{"compound": "GaN (P63mc) with Mg on 2.08% of the Ga sites (9.2×10²⁰ cm⁻³)", "system": "periodic array of neutral dopants, at the undoped r2SCAN lattice, no spin-orbit coupling", "method": "r2SCAN", "remark": "not checked against measurements", "band velocity at the Fermi surface normalized to the undoped band's (corrected for the dopant array's band folding)": 0.93, "Bloch spectral weight of the unfolded band at the Fermi level EF [%]": 91, "Mg character of the band at the Fermi surface [%]": 0.5, "replaced-atom character of the undoped band at the Fermi surface [%]": 0.5}
{"compound": "heavily O-doped GaN (P6₃mc) at a doping level of 6.1×10²⁰ cm⁻³ (1.39% of N replaced)", "system": "periodically repeated neutral dopants, lattice constants fixed at the undoped r2SCAN values, no SOC", "method": "r2SCAN", "remark": "not checked against measurements", "band velocity at the Fermi surface normalized to the undoped band's (corrected for the dopant array's band folding)": 0.98, "Bloch spectral weight of the unfolded band at the Fermi level EF [%]": 92, "O character of the band at the Fermi surface [%]": 2.1, "replaced-atom character of the undoped band at the Fermi surface [%]": 0.9}
{"compound": "diamond (Fd-3m) with N on 0.781% of the C sites (1.4×10²¹ cm⁻³)", "system": "periodic array of neutral dopants, at the undoped r2SCAN lattice, site symmetry 3m, no spin-orbit coupling", "method": "HSE06 on r²SCAN geometries", "remark": "not checked against measurements", "doped-to-undoped conduction band velocity ratio at the filling level for one electron per dopant, corrected for supercell band folding": 0.97, "spectral weight of the unfolded conduction band at the hypothetical EF for n = N_dopant [%]": 72, "proportion of conduction-band wavefunction weight on N sites at EF assuming one electron per dopant [%]": 2.8, "wavefunction weight of the undoped conduction band on the replaced atom, at the nominal Fermi level for one electron per impurity atom [%]": 0.8}
{"compound": "4H polytype of SiC (P6₃mc) with aluminum substituted for 2.08% of its silicon atoms (1.0×10²¹ dopants per cm³)", "system": "periodic supercell, dopant charge state q = 0, h site next to 4 C, undoped r2SCAN cell parameters, site point group 3m, SOC not included", "method": "r2SCAN", "remark": "not checked against measurements; another form is close in energy, and other methods may prefer it", "band velocity at the Fermi surface normalized to the undoped band's (corrected for the dopant array's band folding)": 0.92, "Bloch spectral weight of the unfolded band at the Fermi level EF [%]": 91, "Al character of the band at the Fermi surface [%]": 1.8, "replaced-atom character of the undoped band at the Fermi surface [%]": 0.5}
{"compound": "heavily doped InGaZnO4 (R3m) in which 1.4×10²¹ zirconium atoms per cm³ replace 11.1% of the gallium atoms", "system": "Ga and Zn on separate crystal planes, periodically arranged neutral dopants, cell fixed to the undoped r2SCAN one, spin-orbit interaction omitted", "method": "HSE06 on r²SCAN geometries", "remark": "not checked against measurements", "band velocity at the Fermi surface normalized to the undoped band's (corrected for the dopant array's band folding)": 1.01, "Bloch spectral weight of the unfolded band at the Fermi level EF [%]": 96, "Zr character of the band at the Fermi surface [%]": 1.0, "replaced-atom character of the undoped band at the Fermi surface [%]": 1.8}
{"compound": "InGaZnO4:Hf (R3m) at a doping concentration of 7.7×10²⁰ cm⁻³ (6.25% of In replaced)", "system": "crystal with Ga and Zn in separate layers, periodic array of neutral dopants, at the undoped r2SCAN lattice, site symmetry 3m, no spin-orbit coupling", "method": "r2SCAN", "remark": "not checked against measurements; another form is close in energy, and other methods may prefer it", "band velocity at the Fermi surface normalized to the undoped band's (corrected for the dopant array's band folding)": 0.98, "Bloch spectral weight of the unfolded band at the Fermi level EF [%]": 99, "Hf character of the band at the Fermi surface [%]": 0.7, "replaced-atom character of the undoped band at the Fermi surface [%]": 1.8}
{"compound": "heavily aluminum-doped 4H-SiC (P6_3mc) with 0.781% silicon-site substitution (3.8×10²⁰ cm⁻³)", "system": "periodic supercell, dopant charge state q = 0, h site next to 4 C, undoped r2SCAN cell parameters, site point group 3m, SOC not included", "method": "TASK on r²SCAN geometries", "remark": "not checked against measurements; another form is close in energy, and other methods may prefer it", "band velocity at the Fermi surface normalized to the undoped band's (corrected for the dopant array's band folding)": 0.96, "Bloch spectral weight of the unfolded band at the Fermi level EF [%]": 72, "Al character of the band at the Fermi surface [%]": 1.7, "replaced-atom character of the undoped band at the Fermi surface [%]": 0.2}
{"compound": "heavily Ge-doped GaN (P6₃mc) at a doping level of 6.1×10²⁰ cm⁻³ (1.39% of Ga replaced)", "system": "periodically repeated neutral dopants, lattice constants fixed at the undoped r2SCAN values, no SOC", "method": "TASK on r²SCAN geometries", "remark": "not checked against measurements", "band velocity at the Fermi surface normalized to the undoped band's (corrected for the dopant array's band folding)": 1, "Bloch spectral weight of the unfolded band at the Fermi level EF [%]": 97, "Ge character of the band at the Fermi surface [%]": 1.7, "replaced-atom character of the undoped band at the Fermi surface [%]": 0.5}
{"compound": "heavily gallium-doped 3C-SiC (F-43m, doping concentration 3.0×10²¹ cm⁻³, 6.25% Si-site substitution)", "system": "periodically repeated neutral dopants, lattice constants fixed at the undoped r2SCAN values, no SOC", "method": "LAK on r²SCAN geometries", "remark": "not checked against measurements; the mass is rough, as the band is strongly mixed", "band velocity at the Fermi surface normalized to the undoped band's (corrected for the dopant array's band folding)": 0.96}
{"compound": "ZnO (P63mc) with F on 2.08% of the O sites (8.8×10²⁰ cm⁻³)", "system": "periodic array of neutral dopants, at the undoped r2SCAN lattice, no spin-orbit coupling", "method": "TASK on r²SCAN geometries", "remark": "not checked against measurements", "band velocity at the Fermi surface normalized to the undoped band's (corrected for the dopant array's band folding)": 0.99, "Bloch spectral weight of the unfolded band at the Fermi level EF [%]": 99, "F character of the band at the Fermi surface [%]": 0.6, "replaced-atom character of the undoped band at the Fermi surface [%]": 1.1}
{"compound": "InGaZnO4 (R3m) with Sr on 25% of the Zn sites (3.1×10²¹ cm⁻³)", "system": "crystal with Ga and Zn in separate layers, periodic array of neutral dopants, at the undoped r2SCAN lattice, no spin-orbit coupling", "method": "TASK on r²SCAN geometries", "remark": "not checked against measurements", "doped-to-undoped conduction band velocity ratio at the filling level for one electron per dopant, corrected for supercell band folding": 1.01, "spectral weight of the unfolded conduction band at the hypothetical EF for n = N_dopant [%]": 90, "proportion of conduction-band wavefunction weight on Sr sites at EF assuming one electron per dopant [%]": 0.8, "wavefunction weight of the undoped conduction band on the replaced atom, at the nominal Fermi level for one electron per impurity atom [%]": 1.9}
{"compound": "InAs (space group F-43m) doped with 2.8×10²⁰ cm⁻³ S occupying 1.56% of the As sublattice", "system": "periodic dopant array, charge state q = 0, cell fixed to the undoped r2SCAN+rVV10 lattice, no SOC", "method": "TASK on r²SCAN geometries", "remark": "not checked against measurements", "band velocity at the Fermi surface normalized to the undoped band's (corrected for the dopant array's band folding)": 0.97, "Bloch spectral weight of the unfolded band at the Fermi level EF [%]": 96, "S character of the band at the Fermi surface [%]": 2.3, "replaced-atom character of the undoped band at the Fermi surface [%]": 0.7}
{"compound": "4H polytype of SiC (P6₃mc) with germanium substituted for 6.25% of its carbon atoms (3.0×10²¹ dopants per cm³)", "system": "periodic supercell, dopant charge state q = 0, h site next to 4 Si, undoped r2SCAN cell parameters, site point group 3m, SOC not included", "method": "r2SCAN", "remark": "not checked against measurements; another form is close in energy, and other methods may prefer it", "doped-to-undoped conduction band velocity ratio at the filling level for one electron per dopant, corrected for supercell band folding": 0.97, "spectral weight of the unfolded conduction band at the hypothetical EF for n = N_dopant [%]": 80, "proportion of conduction-band wavefunction weight on Ge sites at EF assuming one electron per dopant [%]": 5.2, "wavefunction weight of the undoped conduction band on the replaced atom, at the nominal Fermi level for one electron per impurity atom [%]": 1.5}
{"compound": "GaAs (F-43m) with Si on 3.7% of the As sites (8.1×10²⁰ cm⁻³)", "system": "periodic array of neutral dopants, at the undoped r2SCAN lattice, no spin-orbit coupling", "method": "LAK on r²SCAN geometries", "remark": "not checked against measurements", "band velocity at the Fermi surface normalized to the undoped band's (corrected for the dopant array's band folding)": 1, "Bloch spectral weight of the unfolded band at the Fermi level EF [%]": 91, "Si character of the band at the Fermi surface [%]": 5.6, "replaced-atom character of the undoped band at the Fermi surface [%]": 2.6}
{"compound": "In2O3 (Ia-3) with Cl on 4.17% of the O sites (1.9×10²¹ cm⁻³)", "system": "periodic array of neutral dopants, at the undoped r2SCAN lattice, no spin-orbit coupling", "method": "HSE06 on r²SCAN geometries", "remark": "not checked against measurements", "band velocity at the Fermi surface normalized to the undoped band's (corrected for the dopant array's band folding)": 1.02, "Bloch spectral weight of the unfolded band at the Fermi level EF [%]": 96, "Cl character of the band at the Fermi surface [%]": 1.9, "replaced-atom character of the undoped band at the Fermi surface [%]": 2.0}
{"compound": "SnO2 (P42/mnm) with Hf on 2.08% of the Sn sites (5.7×10²⁰ cm⁻³)", "system": "periodic array of neutral dopants, at the undoped r2SCAN lattice, no spin-orbit coupling", "method": "TASK on r²SCAN geometries", "remark": "not checked against measurements", "doped-to-undoped conduction band velocity ratio at the filling level for one electron per dopant, corrected for supercell band folding": 0.99, "spectral weight of the unfolded conduction band at the hypothetical EF for n = N_dopant [%]": 98, "proportion of conduction-band wavefunction weight on Hf sites at EF assuming one electron per dopant [%]": 0.3, "wavefunction weight of the undoped conduction band on the replaced atom, at the nominal Fermi level for one electron per impurity atom [%]": 1.2}